Mg3SbAs5 (Cc) by GGA-PBEsol → cell volume per atom 22 Å³ per atom